Computed values

compound; space group; system; theory; mean atomic volume [Å3/atom]
orthorhombic CoFeB; Ima2, orthorhombic; -; DFT-PBE; 9
rhombohedral NbZr4N5; R-3m, rhombohedral; -; DFT-r2SCAN; 12
orthorhombic VScSiGe; Pmc21, orthorhombic; -0.8% biaxial strain parallel to (100); PET-MAD-S 1.6 (machine-learned potential); 16
trigonal Ga2BAs3; P3m1, trigonal; +3.6% biaxial strain parallel to (10-10); PBE+D3; 21